| Formula | Symmetry | Case | Method | Result |
|---|---|---|---|---|
| alpha-Si$_3$N$_4$ | - | Gd at the Si position, substitutional on Wyckoff letter c (multiplicity 6), nitrogen coordination number 4, mean neighbour distance 1.74 Å | r2SCAN | distance from the Gd atom to its nearest neighbour, N (charge -3) 2.14 Å; displacement of the Gd atom from the lattice site (charge -3) 0.35 Å |
| Si$_2$CN$_4$ | Aea2 | Gd at the C position | HSE06 | distance from the Gd atom to its nearest neighbour, N (charge +3) 2.35 Å; displacement of the Gd atom from the lattice site (charge +3) 2.25 Å; distance from the Gd atom to its nearest neighbour, N (charge +2) 2.22 Å; displacement of the Gd atom from the lattice site (charge +2) 2.45 Å; distance from the Gd atom to its nearest neighbour, N (charge +1) 2.18 Å; displacement of the Gd atom from the lattice site (charge +1) 2.34 Å |